Calculated properties

At the LDA level, a 4-layer stack of InSe in AbbA BccB CbbC BccB stacking (sites lettered from the bottom, anions in capitals) (remark: not checked against measurements) shows an electrostatic potential offset of layer 2 relative to layer 1 (averaged over each layer's atoms, layers labelled from the bottom) of 2.3 mV, an electrostatic potential offset of layer 3 relative to layer 2 (averaged over each layer's atoms, layers labelled from the bottom) of 1.0 mV and an electrostatic potential offset of layer 4 relative to layer 3 (averaged over each layer's atoms, layers labelled from the bottom) of -18.1 mV.

At the r²SCAN on r²SCAN+rVV10 geometries level, an S atom (bonded to C) of intact adsorbed COS on Ir(111) (clean surface) (coverage 0.98 per nm²) (remark: at best metastable, as a reacted form is lower) shows a S Bader charge (ground state) of 0.23 e, a Q_Bader of S (final state, incl. core-hole charge) of -0.07 e and an increase in the adsorbate's Bader electron population with the core hole (an overestimate of the charge transfer) of 0.85.

According to ωB97X-D3(BJ), the product complex of the gas-phase reaction CoCp2 + Si(OH)(NH2)3 → Co(OSi(NH2)3)Cp + CpH (doublet; second reactant: a molecular model of a silanol on nitride; surface modeled: silicon nitride) has a H–C distance (bond formed in the reaction) of 1.11 angstrom and a H-C MBO (bond formed on reaction) of 0.89.

According to LC-ωPBE-D3(BJ)/SMD//B3LYP-D4, Zr–N bond cleavage in ZrF3-NHZr(OH)3 (a cluster model of an oxidized zirconium nitride surface) by HCl in aqueous solution (3 further explicit waters, etchant at 1 mol/L, its parts already together, a path on which the metal first binds the new group) (remark: this method missed its lab check; the change with temperature is unreliable; the metal has fewer neighbors than in many solids, so may react far more easily than its film; the metal may hold too few waters; ωB97M-V's barriers on metals are below measured ones; forms with a further bridge, which can be much lower, were left out) has a log10 of the per-bond transition state theory rate in s⁻¹ at 80 °C with 1 M preformed etchant complex of 3.0.

At the ωB97M-V//ωB97X-D3(BJ) level, anion dissociation (NHCl⁻ → NH + Cl⁻, gas phase) (remark: not checked against measurements) shows a reaction energy for dissociation at 0 K of 0.33 eV.

According to CCSD(T)//ωB97X-D3(BJ), the gas-phase electron-impact dissociative ionization e + GeF(NH2) → GeF⁺ + NH2 + 2e (remark: not checked against measurements) has a thermochemical threshold at 0 K of 11.40 eV.

At the PBEsol on r²SCAN geometries level, the coherent twin boundary on (111) in BN (F-43m) (a rotation twin, under 2% tensile biaxial strain in the plane) shows a fault-induced potential step ΔV (electron potential energy), crossing towards the cation face of 0.053 eV.

At the r2SCAN level, Al on Si's site in 3C-SiC (F-43m) (in its lowest form at each charge) (remark: not checked against measurements) shows a P_min (q = 0), lowest principal value of the elastic dipole tensor Pij (P > 0 for expansion) of 0.1 eV, a second-largest principal component of the elastic dipole tensor for charge state 0 (positive if the defect expands the lattice) of 7.6 eV and a P1 in the 0 charge state (elastic dipole principal values ordered P1 ≥ P2 ≥ P3, positive for dilatation of the crystal) of 7.6 eV.

At the HSE06 on r²SCAN geometries level, an O atom (bonded to 2 In and 1 Ga; 2.99 Å from the defect) at an O vacancy holding one H (charge -1; as H on metal; the missing O was bonded to 2 In and 1 Ga; nearest metals Ga at 1.8 Å, In at 2.2 Å, In at 2.5 Å, Ga at 3.2 Å and In at 3.5 Å) in InGaZnO4 in a low-density amorphous state at 5.24 g/cm³ (remark: such values missed their lab check; a learned potential made the glass; metals trap two of the electrons, and in HSE06 such forms are almost never as stable as charge +1; includes a lasting rearrangement of the glass) shows an oxygen-17 quadrupolar coupling C_Q of 5.54 MHz.

According to ωB97M-V/SMD//B3LYP-D4, the aqueous reaction of water with the GaAs model cluster Ga(OH)2(H2O)-AsH2 that breaks the Ga–As bond (6 further explicit waters, in pure water, hydrolysis) (remark: this method missed its lab check; includes the metal's uptake of water; the metal may hold too few waters) has an electronic energy of the entrance-channel complex relative to the separated-reactant asymptote of -78.5 kJ/mol, an electronic energy of the first transition state relative to the separated reactants (H transfer) of 13.1 kJ/mol, an electronic energy of the intermediate relative to the separated reactants (with the bond whole and no new group other than water on the metal) of -48.8 kJ/mol, a ΔE(TS2, Ga–As cleavage) relative to separated reactants of -48.9 kJ/mol and an electronic energy change from the isolated reactants to the product complex of -57.8 kJ/mol.

According to HSE06, a Cl-for-N substitution in Al7GaN8 (Cm, no. 8) (an ordered alloy, on the 4b site with 3 Al + 1 Ga neighbours at a mean 1.90 Å) has a zero-phonon energy for hole capture at a centre of charge +1 of 4.31 eV, a Franck–Condon shift for hole capture at charge +1 of 1.20 eV, an average phonon energy for hole capture in charge state +1 of 73 meV, a lower bound on the Huang–Rhys factor S for hole capture in charge state +1 of 16.5, a classical energy barrier for hole capture by multiphonon emission at charge +1 of 2.02 eV and a PL band maximum ħω_max for radiative capture of a VBM hole in charge state +1 of 3.11 eV.

At the LC-ωPBE-D3(BJ)/SMD//B3LYP-D4 level, the aqueous cleavage of the Si-O bond of Si(OSiH3)F2-OSiH3 (a cluster model of SiO2) by OH⁻ (3 further explicit waters, etchant at 1 mol/L, associative path) (remark: this method missed its lab check) shows a G_rel of the reactant complex (RC) at 25 °C, with the infinitely separated reactants set to zero of 38.0 kJ/mol, a ΔG at 25 °C from the separated reactants to the first transition state (Si–O bond formation with hydrogen transfer) of 43.3 kJ/mol, a Gibbs energy of the addition intermediate at 25 °C measured from the isolated reactants of -51.4 kJ/mol, a free energy of the second transition state (Si–O bond breaking) relative to the isolated reactants at 25 °C of 16.6 kJ/mol and a ΔG(separated reactants → product complex) at 25 °C of -38.1 kJ/mol.

According to CCSD(T)//ωB97X-D3(BJ), gaseous Cu(vtms) (name: (vinyltrimethylsilane)copper) (remark: not checked against measurements) has a vertical ionization energy of 5.92 eV, an adiabatic ionisation potential (AIP) for forming the rearranged cation of 5.36 eV, a vertical electron affinity of 0.49 eV, an adiabatic electron affinity EA_ad (anion fragments into a weakly bound complex) of 1.03 eV and a vertical detachment energy of the anion (weakly bound fragments) of 1.45 eV.

According to r²SCAN+rVV10 on rescaled r²SCAN geometries, a neutral vacant Si site in ruthenium monosilicide (RuSi) (Pm-3m, no. 221) (removed Si referred to the pure element) (remark: not checked against measurements) has a defect formation enthalpy ΔHf of 0.39 eV.

According to transition-state theory on HSE06-D3(BJ)//r²SCAN+rVV10, dichlorobis(cyclopentadienyl)hafnium adsorbed on amorphous SiO2 surface bearing 4.1 OH groups per nm² (1.45 nm² cell, gas at 10 Pa) (remark: not checked against measurements; one patch of a glass that a learned potential made; the reference surface relaxed to a lower form; the slab has a lower form) has a log10(θ) at adsorption-desorption equilibrium for the intact molecule, 250 °C, reactions ignored of -0.8.

According to HSE06 on r²SCAN+rVV10 geometries, wurtzite AlN with Sc on 50% of the cation sites ((0001) film at 0% biaxial strain, one quasi-random Al24Sc24N48 cell, lowest unconstrained path found for polarization reversal in 48 formula units) has a calculated energy gap (at the transition state) of 2.86 eV.

According to LC-ωPBE-D3(BJ)/SMD//B3LYP-D4, the aqueous reaction H2SO4 + Ge(OH)3(OSiH3) → S(O)2(OH)(OGe(OH)3) + SiH3(OH) (undissociated molecules at 1 mol/L in pure water, no explicit solvent) (remark: checked against only a few measurements) has a change in Gibbs energy on reaction at 25 °C of 7.2 kJ/mol.

At the ωB97X-D3(BJ) level, gaseous SbCl3(PH3)⁺ (doublet, in loosely held pieces, cation of: trichloro(phosphine)antimony) (remark: DFT may falsely share the charge between the ion's pieces) shows a shortest Sb–Cl distance of 2.294 angstrom and a Sb–P distance of 3.822 angstrom.

According to transition-state theory on CCSD(T)//PBE0-D3(BJ), the gas-phase reaction Zn(nPr)2 → ZnH(nPr) + propene (remark: not checked against measurements) has a log10 k∞ (s⁻¹) at 200 °C of -6.7, a log10 k∞ (s⁻¹) at 300 °C of -3.2 and a log10 k∞ (s⁻¹) at 400 °C of -0.7.

According to scalar-relativistic r²SCAN, the H–Al pair (neutral atoms, isolated) (lowest electronic state found, spin-unrestricted) has a spin-squared expectation value ⟨S²⟩ at 1.2 Å of 0.00 and a spin-squared expectation value ⟨S²⟩ at 1.3 Å of 0.00.

At the RPBE//rev-vdW-DF2 level, Al(CH3)3(ads) → Al(CH3)2(ads) + CH3(ads) on NiAl(110) (Al/Ni termination, Al precoverage 12.8 nm⁻²) (0.94 nm² cell) (remark: no saddle, as the path falls straight to the products; a reactant or product has no intact minimum) shows a barrier along the proposed path, relative to the gas-phase reactant of -0.33 eV.

According to RPBE, Co2CaSi2 (I4/mmm, no. 139) (remark: not checked against measurements) has a dimensionless electron–phonon coupling λel-ph of 0.176, a transport electron-phonon coupling constant λtr along a of 0.180, a λtr,c of 0.191 and a logarithmic average phonon frequency ω_log of 25.3 meV.

At the optB88-vdW//rev-vdW-DF2 level, Co(PF3)4* → Co(PF3)3* + PF3* on Al/Co-terminated CoAl(110) (remark: the same calculation in rev-vdW-DF2 missed its lab check) shows an activation energy from the adsorbed reactant of 0.30 eV.

At the PBEsol level, polar ZrO2 (Pca2_1, No. 29) with 12.5% La occupancy of the cation positions, the dopants grouped on adjoining sites and 3.12% of the O positions left empty to compensate (stress-free, Zr28La4O62 cell, single domain, axis 1 the long one and 3 along the polarization as counted from fluorite) (remark: not checked against measurements; the polar phase is strongly distorted) shows an effective piezoelectric coefficient d33,f of a clamped film along c of 3.72 pm/V.